First-principles data

DFT-r2SCAN gives ZnScGaO4 (R3m) (temperature: 300, carriers: electrons, doping: 19) a mobility of electrons at 300 K by AMSET along the second-best axis of 155 cm²/(V s), a share of polar phonons in the pure crystal's scattering of electrons at 300 K of 95 %, a mobility with 10¹⁹ electrons per cm³ at 300 K by AMSET of 121 cm²/(V s), a conductivity with 10¹⁹ electrons per cm³ at 300 K by AMSET of 194 S/cm, a peak figure of merit with electrons at 300 K for an assumed lattice of 0.10 and an electrons' deformation potential of 5.3 eV.